Calculations on oxygen vacancy near the Al2O3/GaN(0001) interface (3.1 Å from the Ga-face GaN (0001) interface (interface 1) into the amorphous Al2O3, bonded to 3 Al) with HISS (remark: one site in one model; a metastable level in HSE06; not converged with the cell's size; a lower structure may be missing; the same calculation in HSE06 missed its lab check) yield a Fermi level position above the GaN VBM where the stable charge state changes between +2 and +1 of 3.31 eV. With TASK, we obtain for a vacant N site close to the coherent, pseudomorphic Al0.25Ga0.75N/GaN(0001) interface (in Al0.25Ga0.75N, 6.0 Å from interface 1 (GaN (0001), Ga face, against Al0.25Ga0.75N), 1 Al + 3 Ga neighbours) (remark: one site in one model; the same calculation in HSE06 missed its lab check) a Fermi level position above the GaN VBM where the stable charge state changes between +3 and +1 of 0.17 eV, a Fermi level position above the GaN VBM where the stable charge state changes between +1 and 0 of 2.86 eV and a Fermi level position above the GaN VBM where the stable charge state changes between 0 and -1 of 3.03 eV. With hybrid DFT (HSE06), we obtain for an Ga3≡N• dangling bond near the SiO2/polar GaN interfaces (1.1 Å inside GaN from interface 2, SiO2/GaN on the (000-1) N face) (remark: one site in one model; one charge is only metastable; this method failed its lab check on Si and SiC) a Fermi level position above the GaN VBM where the stable charge state changes between +1 and 0 of -0.05 eV. Calculations on interstitial H near the interface of Si3N4 on the polar faces of GaN (0.0 Å into the amorphous Si3N4 from interface 2, the N face, (000-1), of GaN against Si3N4, bonded to 1 N at charge +1, bonded to 1 N at charge -1) with DFT (r2SCAN) (remark: one site in one model; one charge is only metastable; the H stays a proton, with its electrons on the stack's own atoms; the same calculation in HSE06 missed its lab check) yield a Fermi level position above the GaN VBM where the stable charge state changes between 0 and -1 of 0.22 eV. Calculations on an N dangling bond (backed by three Ga) with S in place of the N near the interface of Al2SiO5 on GaN(0001) (1.2 Å inside GaN from interface 2, Al2SiO5/GaN on the (000-1) N face) with HISS (remark: one site in one model; the same calculation in HSE06 missed its lab check) yield a Fermi level position above the GaN VBM where the stable charge state changes between +1 and 0 of 1.54 eV. With HISS, we obtain for a vacant N site close to the coherent, pseudomorphic Al0.5Ga0.5N/GaN(0001) interface (in Al0.5Ga0.5N, 1.0 Å from interface 1 (GaN (0001), Ga face, against Al0.5Ga0.5N), 1 Al + 3 Ga neighbours) (remark: one site in one model; the same calculation in HSE06 missed its lab check) a Fermi level position above the GaN VBM where the stable charge state changes between +3 and +1 of 0.91 eV, a Fermi level position above the GaN VBM where the stable charge state changes between +1 and 0 of 3.68 eV and a Fermi level position above the GaN VBM where the stable charge state changes between 0 and -1 of 3.84 eV.